Calculated properties

Formula, Symmetry, Case, Functional, Result
VZr2Se6, "R-3, no. 148", "2D form, 2-layer stack", PBEsol+DMFT, long-time d-shell moment in the paramagnet (maximum over sites) 1.281 Bohr magnetons; largest equal-time local magnetic moment of any d shell 2.045 Bohr magnetons; m*/m_band 2.103
Al11RuY, "P-1, no. 2", "neutral vacancy on the Al sublattice (VAl) (next to 10 Al), 26-atom cell, μi = μi(pure element)", r²SCAN, energy of formation -0.11 eV
NiRhRuTa, "Pmmm, no. 47", "Ag replacing Ru (AgRu), on 1 of 8 sublattice sites", r²SCAN, cell parameter a 3.688 Å; b lattice parameter 3.843 Å; c-axis length 3.891 Å; average of the 12 shortest interatomic distances from the doping site 2.735 Å; change in average atomic volume 0.673 %
AuCs4Br3, "Cmmm, no. 65", "neutral antisite Br on the Au sublattice (BrAu), calculated in a cell of 32 atoms", GGA-PBEsol, computed max. energy gap near EF 3.559 eV; computed E_LUMO − E_HOMO 3.559 eV